DFT results

1. Ru(CO)₄ adsorbed on Ru(0001) with a precoverage of 7.9 NH nm⁻², supercell area of 1.02 nm²: rev-vdW-DF2 (remark: a ligand is bound by another atom than usual; the layer rearranges into a higher form than its reference, and a lower one may exist) Bader net charge Q_ads -1.54 e, work function change upon adsorption, ΔΦ 1.37 eV, wavenumber of the stiffest harmonic adsorbate mode 1938 cm^-1
2. zincblende InP (space group F4̄3m, #216), O–O complex (OP–OP), charge +2, C2v symmetry, local vibrational mode: the 3rd highest of 6, shared by the defect's O and O: r2SCAN (remark: the structure may be metastable in r2SCAN) harmonic vibrational frequency 384 cm^-1, harmonic vibrational frequency (64-site supercell, single k-point) 385 cm^-1, ω_harm (¹⁸O substituted for ¹⁶O at both defect O atoms) 365 cm^-1
3. w-AlN, Hf–Mg complex (HfAl–MgAl), charge +1, spin 1/2, about Cs symmetry, nucleus: Hf with 5 N at 2.01 to 2.92 Å, part of the defect, 5.03 Å from the atom with the most spin: PBEsol on HSE06 geometries (remark: the isotropic part lacks core polarization) ¹⁷⁷Hf Fermi contact hyperfine interaction 3.63 MHz, axial part (A∥ − A_iso)/2 of the ¹⁷⁷Hf hyperfine tensor 0.52 MHz
4. monolayer of SnS₂ atop a polar In₂Te₃ monolayer isostructural with α-In₂Se₃, cells: 2×2 on √3×√3, twist: 30°, polar layer: strained to match, dipole toward SnS₂, fourfold side at the interface: rev-vdW-DF2 with spin-orbit coupling (remark: not checked against measurements; rough, as the gap is nearly or fully closed) valence band maximum relative to the vacuum above (at 0.27 of the way from Γ to K in the supercell's folded zone) -5.421 eV, layer-resolved VBM weight (layer 1, numbered bottom to top) 100 %, layer-resolved VBM weight (layer 2, numbered bottom to top) 0.00 %, vacuum-aligned CBM (top-surface vacuum, supercell Γ) -5.480 eV, layer-projected weight of the conduction band minimum (CBM) on layer 1 from the bottom 3 %, layer-projected weight of the conduction band minimum (CBM) on layer 2 from the bottom 97 %
5. CuCl(110), ligand transfer Cl* + Al(CH3)3 → CH3* + AlCl(CH3)2, which hands CH3 to a top Cu atom (originally bonded to 3 Cl), 1.60 nm² supercell: ωB97M-V//r2SCAN+rVV10 (remark: not checked against measurements; the product has a lower form; the whole slab distorted, so it may not be the real surface) ΔE_r from the lowest-energy bound state found to the separated products 1.75 eV
6. Al(CH₃)₂Cl* → Al(CH₃)₂* + Cl* step on a θ-CuAl₂(101) slab with mixed Al/Cu termination: r2SCAN+rVV10//rev-vdW-DF2 (remark: the same calculation in rev-vdW-DF2 missed its lab check; the top lies below the separated reactants or products) barrier height from the adsorbed reactant to the transition state 0.03 eV, transition-state energy relative to the gas-phase reactant -1.45 eV
7. clean GaN(101̄0) surface after uptake of 8.1 Cl atoms/nm², reaction HCl(g) → Cl(surface) + 1/2 H2(g), 0.99 nm² supercell: HSE06//r2SCAN+rVV10 (remark: not checked against measurements; a rebuilt layer, which a real surface needn't reach) mean energy of reaction for building up this coverage from zero -0.45 eV
8. Zn/W co-substituted Hf₀.₅Zr₀.₅O₂ (monoclinic, P21/c) with cation fractions of 3.12% and 3.12%, respectively, σ = 0, single SQS configuration, Hf₁₅Zr₁₅ZnWO₆₄: r2SCAN (remark: not checked against measurements) smallest of the three pseudocubic lattice parameters 5.125 angstrom, intermediate axis length of the pseudocubic unit cell 5.191 angstrom, longest pseudocubic lattice constant 5.306 angstrom